Simulation summary

When the rupture of the Si–N bond of Si(NH2)2(OH)-NHSiH3 (a molecular model of silicon nitride) by a water molecule aided by the H2PO4⁻ anion under aqueous conditions (3 extra explicit H2O, [etchant] = 1 M, associative pathway) is calculated with LC-ωPBE-D3(BJ)/SMD//B3LYP-D4 (remark: this method missed its lab check; the change with temperature is unreliable; probably overstates the barrier, as another protonated group would leave first; ωB97M-V's Si-N barriers are far below those from measured etch rates), the base-10 logarithm of the per-bond Eyring rate in s⁻¹ at 80 °C and an etchant concentration of 1 mol L⁻¹ is 5.1 and the base-10 logarithm of the per-bond Eyring rate in s⁻¹ at 160 °C and an etchant concentration of 1 mol L⁻¹ is 6.4.